First-principles data

crystal	space group	theory	mean atomic volume [Å³ per atom]
PbSi4O9	C2, monoclinic	MACE-MPA-0 (machine-learned potential)	11.5